Calculated properties

D03 Ta3W / r2SCAN / imaginary part of the interband dielectric function at 0.5 eV: 24 / imaginary part of the interband dielectric function at 0.75 eV: 9.1 / imaginary part of the interband dielectric function at 1 eV: 6.0 / imaginary part of the interband dielectric function at 1.25 eV: 5.5 / imaginary part of the interband dielectric function at 1.5 eV: 7.4 / imaginary part of the interband dielectric function at 2 eV: 12
orthorhombic Ag2BiTe3 (space group Cmcm) / r2SCAN+rVV10 / silver 4d occupation number per atom: 9.8 / Ag 4d-band center vs. E_F (occupied states): -4.13 eV / bismuth 6s occupation number per atom: 1.9 / Bi 6s-band center vs. E_F (occupied states): -11.11 eV / bismuth 6p occupation number per atom: 2.7 / tellurium 5s occupation number per atom: 1.9
orthorhombic La3Mg2Pt2AuIn (space group Amm2) / r2SCAN / imaginary part of the interband dielectric function at 3 eV: 9.3 / imaginary part of the interband dielectric function at 5 eV: 6.7
TiV2C3 (space group C2/m) / r2SCAN / B_0: 302 GPa